formula  symmetry  system  functional  remark  result
MgSiO3  C2/m  (100) surface, 15.6 Å film  PBE  -  CBM depth below vacuum 3.36 eV
MgTa2O6  Amm2  -  r2SCAN  -  Debye temperature from elastic constants 243.2 K
Al₃As₂Sb(11-20) slab  P3m1, trigonal  t_film = 4.1 Å  r2SCAN  -  computed lowest direct band-gap energy E_dir 2.270 eV
InLiO  P4/mmm, tetragonal  Hg on the In site, 1-in-8 replacement  PBE  -  N(E) within ~0.4 eV of EF 0.184 states/eV per atom
ordered Ga₀.₆Al₀.₄P(11-20) slab  R3m, rhombohedral  t_film = 3.9 Å  PET-MAD-S 1.6 (machine-learned potential)  -  surface energy γ 0.75 J m⁻²
InAlNSb  P3m1  (11-20) surface, 3.9 Å film  LDA  -  IP 5.29 eV
1T-TaSe₂  -  Ti on the Ta site, -3% (0001) epitaxial strain, dopant fraction 1/9  optB88-vdW  doubtful: it includes the strain energy of another functional's geometry  substitution energy E_sub -1.27 eV
SbTe  P-3m1, trigonal  Bi on the Sb site (site 3 of 3), doped with 16.7% bismuth  rVV10  -  computed energy of the lowest unoccupied state relative to the highest occupied state 0.000 eV
LiInTe2  P3m1  (11-20) surface, 6.8 Å film  LDA  doubtful: it includes the strain energy of another functional's geometry  surface energy γ 0.38 J m⁻²
Ag₂AlGaTe₄  I-4, tetragonal  Si on the Al site, 1-in-4 replacement  PET-OMat-S+D3(BJ) (machine-learned potential)  -  substitution energy E_sub 1.62 eV
WC-type WN  -  biaxially strained by +0.8% in the (0001) plane  PBEsol  -  N(E) within ~0.4 eV of EF 0.511 states/eV per atom
rocksalt ZrN  -  B on the N site, doped with 25% boron  PW91  -  N(E) within ~0.4 eV of EF 0.296 states/eV per atom
Cd₄Zn₃HgSe₈  Cm, monoclinic  -  PET-MAD-S 1.6 (machine-learned potential)  -  atomic volume 26.5 Å^3/atom
MnGaSn  P4/nmm  (100) surface, 6.1 Å film  LDA  -  surface energy γ 1.35 J m⁻²
MoFe2B4  Immm  (001) surface, 12.6 Å film  PBE  -  work function Φ 4.46 eV
Ru₇Rh₃  P3m1, trigonal  -  MACE-MPA-0 (machine-learned potential)  -  isotropic shear modulus μ (Hill approximation) 183.9 GPa; VRH Young's modulus 464.6 GPa; elastic stiffness c11 628.7 GPa; elastic stiffness c12 204.2 GPa; elastic stiffness c13 183.6 GPa; elastic stiffness c33 554.7 GPa
ordered PtS₀.₅Te₀.₅(010) slab  P2₁/m, monoclinic  t_film = 7.5 Å  PBEsol  -  nearest-neighbor distance averaged over all atoms 2.367 Å; distance between the top and bottom atomic planes of the slab 5.875 Å; separation of the closest pair of atoms 2.270 Å
Bi₂Se₃  -  nanosheet  PBE  -  CBM depth below vacuum 5.12 eV
gamma-GaSe  -  neutral Se vacancy (site 2 of 2), supercell size: 52 atoms, chemical potential limit: Se-rich  PBE+D3  doubtful: it includes the strain energy of another functional's geometry  formation energy 2.61 eV
InAl₂Sb₃  P3m1, trigonal  -  PET-MAD-S 1.6 (machine-learned potential)  -  atomic volume 31.2 Å^3/atom
Ti₆Pt₇Al₁₆  Fm-3m, cubic  Cd on the Al site (12-fold site), 1-in-16 replacement  PET-OMat-S (machine-learned potential)  -  substitution energy E_sub 1.84 eV
BaPtSb  P-6m2  neutral Sb interstitial, 24-atom cell, from the pure elements  PET-OMat-S (machine-learned potential)  -  formation energy 1.38 eV
NaInSe₂(11-20) slab  R-3m, rhombohedral  t_film = 7.9 Å  vdW-DF  -  computed band gap 1.93 eV
TaNbC  P3m1, trigonal  neutral Nb vacancy, relative to the pure elements, supercell of 27 atoms  PBEsol  -  formation energy 5.10 eV